First-principles data

At the DFT-HSE06 level, MgPd₃Pt₂ (P-3m1, #164) shows an enthalpy of formation of -0.38 eV/atom.
At the DFT-r2SCAN level, HfMoCN (P31m, #157) shows an enthalpy of formation of -0.62 eV/atom.
At the DFT-r2SCAN level, ZrNbAs₂ (P6₃mc, #186) shows an enthalpy of formation of -0.93 eV/atom.
According to SG4, SrLi₂Al₃ (P6/mmm, #191) has an enthalpy of formation of -0.17 eV/atom.
According to DFT-HSE06, IrCoGeSi (Pmn21) has an enthalpy of formation of -0.39 eV/atom.
According to DFT-r2SCAN, Li₂TlAsS₄ (I-42m, #121) has an enthalpy of formation of -0.78 eV/atom.
According to PET-OMAD-S (machine-learned potential), BaCd₂PtSi (I4mm, #107) has an enthalpy of formation of -0.45 eV/atom.
In the lab, NaH2N (Fddd) shows a formation enthalpy of -123.8 kJ/mol (298.15 K). At the DFT-HSE06 level, NaH₂N (Pmmn, #59) (remark: doubtful: it includes the strain energy of another functional's geometry) shows an enthalpy of formation of -0.35 eV/atom.